Sc3SiN (Cmcm) by r2SCAN → spin polarization of the current (negative for minority spin) 20 %, lowest Drude plasma frequency in any crystal direction 1.84 eV, ħω_p (largest principal component) 5.19 eV, ρλ product 17.6 10⁻¹⁶ Ω m², resistivity–mean free path product along the most favorable axis 8.7 10⁻¹⁶ Ω m², resistivity scaling figure of merit ρ0 × λ (worst axis) 37.9 10⁻¹⁶ Ω m²
CuZr2Si4 (Cmcm) by r2SCAN → mass per unit volume 5.31 g/cc, signed distance to the hull of all other phases (positive above) 6 meV atom⁻¹, cohesive energy 5.45 eV atom⁻¹, DOS at the Fermi level 0.27 per eV per atom